Computed values

1. arsenopyrite-type RhSb$_{2}$: r2SCAN meta-GGA rms vibrational amplitude of rhodium along a single axis at T = 298 K 0.063 Å, rms vibrational amplitude of antimony along a single axis at T = 298 K 0.070 Å
2. Na$_{3}$ErCl$_{6}$ [P2$_{1}$/c, No. 14]: r2SCAN+rVV10 rms vibrational amplitude of sodium along a single axis at T = 298 K 0.186 Å, rms vibrational amplitude of erbium along a single axis at T = 298 K 0.122 Å, rms vibrational amplitude of chlorine along a single axis at T = 298 K 0.163 Å
3. MgPt$_{5}$P [P4/mmm, No. 123]: r2SCAN meta-GGA rms vibrational amplitude of magnesium along a single axis at T = 298 K 0.082 Å, rms vibrational amplitude of platinum along a single axis at T = 298 K 0.067 Å, rms vibrational amplitude of phosphorus along a single axis at T = 298 K 0.069 Å
4. Ba$_{2}$CuO$_{2}$F$_{2}$ [I4/mmm, No. 139]: r2SCAN meta-GGA rms vibrational amplitude of barium along a single axis at T = 298 K 0.080 Å, rms vibrational amplitude of copper along a single axis at T = 298 K 0.071 Å, rms vibrational amplitude of oxygen along a single axis at T = 298 K 0.089 Å, rms vibrational amplitude of fluorine along a single axis at T = 298 K 0.128 Å
5. 2H-LaBr2 [P63/mmc]: r2SCAN+rVV10 rms vibrational amplitude of lanthanum along a single axis at T = 298 K 0.110 Å, rms vibrational amplitude of bromine along a single axis at T = 298 K 0.127 Å
6. Ag2FeF5 [Immm]: r2SCAN+U rms vibrational amplitude of silver along a single axis at T = 298 K 0.131 Å, rms vibrational amplitude of iron along a single axis at T = 298 K 0.095 Å, rms vibrational amplitude of fluorine along a single axis at T = 298 K 0.145 Å
7. Ba3MgSi2 [Ibam]: r2SCAN meta-GGA rms vibrational amplitude of barium along a single axis at T = 298 K 0.131 Å, rms vibrational amplitude of magnesium along a single axis at T = 298 K 0.122 Å, rms vibrational amplitude of silicon along a single axis at T = 298 K 0.120 Å
8. SrPbCdO$_{2}$Br$_{2}$ [Cm, No. 8]: r2SCAN meta-GGA rms vibrational amplitude of strontium along a single axis at T = 298 K 0.115 Å, rms vibrational amplitude of lead along a single axis at T = 298 K 0.108 Å, rms vibrational amplitude of cadmium along a single axis at T = 298 K 0.129 Å, rms vibrational amplitude of oxygen along a single axis at T = 298 K 0.110 Å, rms vibrational amplitude of bromine along a single axis at T = 298 K 0.134 Å